Computed values

- two-step thermal ALD of rhodium on Rh(111) (Rh(EtCp)(1,5-COD) dose, then H₂ dose), doses: 10 Pa for 2 s then 100 Pa for 10 s, with 5 s purges, cod: 1,5-cyclooctadiene: a mean-field microkinetic model on r2SCAN+rVV10//rev-vdW-DF2 (worse than guessing on published processes) (remark: this model missed its lab check; the model has no sink for the precursor's carbon, so any that stays limits growth; the slab's lower magnetic state isn't used; self-limited growth) net GPC (Rh, 300 °C) 0.40 atoms/nm², net GPC (Rh, 400 °C) 1.3 atoms/nm²